First-principles data

PbCdYb [P6̄2m] | r²SCAN | resistivity times mean free path along worst axis: 54.7 ×10⁻¹⁶ Ω m²
ZnAu₆Zr [C2/m] | r²SCAN | resistivity times mean free path along worst axis: 28.8 ×10⁻¹⁶ Ω m²
Zn₃Pt₁₂Ti [P4/mmm] | r²SCAN | resistivity times mean free path along worst axis: 16.3 ×10⁻¹⁶ Ω m²
Ru₂Sc₃Si₄ [C2/m] | r²SCAN | resistivity times mean free path along worst axis: 35.0 ×10⁻¹⁶ Ω m²
Np₂AsON [P3m1] | r²SCAN | resistivity times mean free path along worst axis: 607 ×10⁻¹⁶ Ω m² | spin polarisation of current: 100 %
AlAuV₂ [P4/mmm] | r²SCAN | resistivity times mean free path along worst axis: 27.4 ×10⁻¹⁶ Ω m²
PdWV₂ [Cmmm] | r²SCAN | resistivity times mean free path along worst axis: 20.2 ×10⁻¹⁶ Ω m²
ZnCu₂Y₆ [Immm] | r²SCAN | resistivity times mean free path along worst axis: 41.6 ×10⁻¹⁶ Ω m² | spin polarisation of current: 23 %
SnIn₂Mg₅ [Immm] | r²SCAN | resistivity times mean free path along worst axis: 11.1 ×10⁻¹⁶ Ω m²
Mg5Cu3 [P4/mmm] | r²SCAN | resistivity times mean free path along worst axis: 12.7 ×10⁻¹⁶ Ω m²
Zn₂AgMg [P4mm] | r²SCAN | resistivity times mean free path along worst axis: 14.3 ×10⁻¹⁶ Ω m²
In₂Au₂Y₃ [Cmmm] | r²SCAN | resistivity times mean free path along worst axis: 37.2 ×10⁻¹⁶ Ω m²
InPdSrBa [R3m] | r2SCAN+rVV10 | resistivity times mean free path along worst axis: 30.2 ×10⁻¹⁶ Ω m² | spin polarisation of current: -15 %
Ni₃La₂P [Fmmm] | r²SCAN | resistivity times mean free path along worst axis: 31.0 ×10⁻¹⁶ Ω m²
TaRh6Ga5 [Cmmm] | r²SCAN | resistivity times mean free path along worst axis: 50.8 ×10⁻¹⁶ Ω m²
Sr3Mg11 [Immm] | r²SCAN | resistivity times mean free path along worst axis: 23.1 ×10⁻¹⁶ Ω m²
Zn₄CuLa₂Ge₃ [P4̄m2] | r²SCAN | resistivity times mean free path along worst axis: 112 ×10⁻¹⁶ Ω m²
Zn₂Pt₄ZrMg [P4/mmm] | r²SCAN | resistivity times mean free path along worst axis: 45.4 ×10⁻¹⁶ Ω m²
Pt₆RhMo [C2/m] | r²SCAN | resistivity times mean free path along worst axis: 15.5 ×10⁻¹⁶ Ω m²
beta-niobium subnitride [P3̄1m] | r²SCAN | resistivity times mean free path along worst axis: 17.7 ×10⁻¹⁶ Ω m²
In₃Au₂PtY₃ [P6̄2m] | r²SCAN | resistivity times mean free path along worst axis: 40.1 ×10⁻¹⁶ Ω m²
Zn₃CuZr₃ [Imm2] | r²SCAN | resistivity times mean free path along worst axis: 42.6 ×10⁻¹⁶ Ω m² | spin polarisation of current: 19 %
Sr2Ag4GeSb3 [P-4m2] | r2SCAN+rVV10 | resistivity times mean free path along worst axis: 85.2 ×10⁻¹⁶ Ω m²
Al₂Ru [I4/mmm] | r²SCAN | resistivity times mean free path along worst axis: 454 ×10⁻¹⁶ Ω m²
La2Mg6Ge3 [P-62m] | r²SCAN | resistivity times mean free path along worst axis: 102 ×10⁻¹⁶ Ω m²
SnPuTl₂Te₄ [P2/m] | r2SCAN+rVV10 | resistivity times mean free path along worst axis: 605 ×10⁻¹⁶ Ω m²
CuPtTi [I4mm] | r²SCAN | resistivity times mean free path along worst axis: 19.3 ×10⁻¹⁶ Ω m²
Al₃Zn [R3̄m] | r²SCAN | resistivity times mean free path along worst axis: 6.67 ×10⁻¹⁶ Ω m²
Al₆Cu₆Y [Immm] | r²SCAN | resistivity times mean free path along worst axis: 17.9 ×10⁻¹⁶ Ω m²
Sn₂Ba₂Sb₂As [C2/m] | r2SCAN+rVV10 | resistivity times mean free path along worst axis: 118 ×10⁻¹⁶ Ω m²
Y2Pd7Al12 [P-6] | r²SCAN | resistivity times mean free path along worst axis: 65.2 ×10⁻¹⁶ Ω m²
NbTa₃ [P4/mmm] | r²SCAN | resistivity times mean free path along worst axis: 4.75 ×10⁻¹⁶ Ω m²